Within r2SCAN, Cl substituting for Al at the Σ5 (310)[001] symmetric tilt grain boundary in RuAl with the CsCl structure (substitutional at the most compressed Al site, one solute per 0.84 nm²) (remark: not checked against measurements) is found to have a solute segregation energy, referenced to a substitutional site in bulk RuAl (negative values favour segregation) of -0.59 eV.
Ru substituting for Al at the coincidence interface of RuAl(110) with Ti-terminated TiN(111) (substituting for Al 1.3 Å from the interface plane, one antisite atom per 1.64 nm², matched at 13:21 surface cells, rotated by 11.3°, TiN strained by 1.7% and -1.2%) was studied in r2SCAN (remark: not checked against measurements; an idealized interface, with no sites tried inside the TiN), where its solute segregation energy, referenced to a substitutional site in bulk RuAl (negative values favour segregation) equals -0.14 eV.